Calculated properties

| crystal | case | functional | remark | ⁶⁷Zn NQCC (C_Q) [MHz] |
|---|---|---|---|---|
| amorphous InGaZnO4 cooled from the melt at 3 K/ps | Zn atom (bonded to 4 O; 3.68 Å from the defect) at an O vacancy (charge +2; the missing O was bonded to 3 In and 1 Zn; nearest metals In at 2.2 Å, In at 2.3 Å, In at 2.6 Å, Zn at 2.7 Å and Ga at 3.1 Å) | LAK on r2SCAN geometries | such values missed their lab check; a learned potential made the glass | 17.7 |